First-principles data

We ran r²SCAN+D3(BJ) on rhombohedral Cl2F6Fe (space group R-3, rhombohedral) (remark: doubtful: the average over energy may be far from the value at the Fermi level itself, and can even change the other way) and found that its DOS within ~0.2 eV of EF is 0.594 states/eV per atom.
We ran TASK on trigonal MnNiSb2 (space group P-3m1, trigonal) (remark: not the ground state) and found that its DOS within ~0.2 eV of EF is 0.470 states/eV per atom, its average vF is 5.614 10⁵ m/s, its spin polarization near EF is -23.50 % and its highest spin magnetic moment among all atomic sites is 4.169 μ_B.
We ran LDA on tetragonal CuP2Zr (space group P4/nmm, tetragonal) and found that its DOS within ~0.2 eV of EF is 0.327 states/eV per atom, its Voigt–Reuss–Hill shear modulus is 74.61 GPa, its aggregate Young's modulus Y (VRH) is 193.5 GPa, its elastic stiffness coefficient c11 is 263.8 GPa, its elastic stiffness coefficient c12 is 108.4 GPa and its elastic stiffness coefficient c13 is 110.7 GPa.
When tetragonal GeSi5Ti3 (space group I4mm, tetragonal) is calculated with PBEsol, the DOS within ~0.2 eV of EF is 0.782 states/eV per atom.
We ran WC on cubic F6ScW (space group Fm-3m, cubic) and found that its DOS within ~0.2 eV of EF is 1.338 states/eV per atom.
When monoclinic Ir3Sn4 (space group C2/m, monoclinic) (-1.2% uniaxial deformation along [100]) is calculated with PBEsol, the DOS within ~0.2 eV of EF is 0.551 states/eV per atom, the strain energy Es is 1.260 meV/atom and the axial stress under uniaxial loading (tensile positive) is -1.691 GPa.
When tetragonal Co7Pb (space group I4/mmm, tetragonal) is calculated with r²SCAN, the DOS within ~0.2 eV of EF is 0.595 states/eV per atom, the spin polarization near EF is -50.04 % and the highest spin magnetic moment among all atomic sites is 1.947 μ_B.
When tetragonal O5Pb2Ti2 (space group P4/mmm, tetragonal) is calculated with HSE12s, the DOS within ~0.2 eV of EF is 0.196 states/eV per atom, the Voigt–Reuss–Hill shear modulus is 48.85 GPa, the aggregate Young's modulus Y (VRH) is 127.2 GPa, the elastic stiffness coefficient c11 is 309.2 GPa, the elastic stiffness coefficient c12 is 154.6 GPa and the elastic stiffness coefficient c13 is 56.69 GPa.